Computed values

## Hf3Ti2In (Cmmm), under 1.5 GPa
GGA-PBEsol results
volume: 19 Å³/atom

## MgNbCu4 (F-43m)
PET-OMat-S (machine-learned potential) results
volume: 14 Å³/atom

## NaGeSb (R3m)
SevenNet-l3i5+D3(BJ) (machine-learned potential) results
remark: doubtful: it relaxed to a cell whose proportions differ from the given one's by over 8%
bulk modulus: 25 GPa

## Sr4P2ClBr (P2/m)
r²SCAN results
computed band gap: 1.8 eV

## SrNi2Ge2 (Fmmm)
optB86b-vdW results
density of states within about 0.4 eV of the Fermi level: 0.628 states/eV per atom

## PbZn3TeSe2S (Pm)
r²SCAN results
electron effective mass: 0.34 m_e

## Ba2SeH2 (I4/mmm)
PET-OMat-S+D3(BJ) (machine-learned potential) results
shear modulus (Hill average): 15.88 GPa
Young's modulus (Hill average): 41.56 GPa
elastic constant C11: 76.35 GPa
elastic constant C12: 17.17 GPa
elastic constant C13: 20.80 GPa
elastic constant C33: 57.51 GPa

## Sn5Si2C (P3m1)
r²SCAN results
lattice constant a: 4.172 Å
lattice constant c: 13.91 Å
density: 5.242 g/cm³
mean distance to the nearest neighbour: 2.414 Å
shortest distance from C to its first shell of neighbours: 1.893 Å
longest distance from C to its first shell of neighbours: 1.893 Å

## MgIn2S4 (P-42m), at the lattice parameters of MgIn2Se4
HSE06 results
computed smallest direct gap: 2.364 eV

## Sr4SnS5 (I4/mmm)
r²SCAN+SOC results
remark: doubtful: it includes the strain energy of another functional's geometry
formation energy: -2.1 eV/atom

## CdSnSeTe (R-3m)
rev-vdW-DF2 results
density of states within about 0.2 eV of the Fermi level: 0.113 states/eV per atom

## CaCdSi (P4/nmm)
GGA-PBEsol results
volume: 22 Å³/atom